Calculated properties

| formula | case | method | remark | result |
|---|---|---|---|---|
| the gas-phase abstraction Cu(iPr-amd) + O → Cu(CH3CH(CH3)NC(CH2)NCH(CH3)CH3) + OH | iPr-amd: N,N'-diisopropylacetamidinate | r2SCAN-D4//ωB97X-D3(BJ) | the same calculation in ωB97M-V missed its lab check on activation energies; the saddle lies below the separated products | transition-state enthalpy relative to the separated reactants at 298 K for the triplet pathway -215.8 kJ mol⁻¹ |
| the gas-phase abstraction Rh(MeCp)(chd) + NH2 → Rh(cyclo[CH2CHCHCHCHCH])(MeCp) + NH3 | chd: 1,3-cyclohexadiene | PW6B95-D3(BJ)//ωB97X-D3(BJ) | the same calculation in ωB97M-V missed its lab check on activation energies | enthalpy of activation at 298 K (doublet pathway, from separated reactants) 0.6 kJ mol⁻¹ |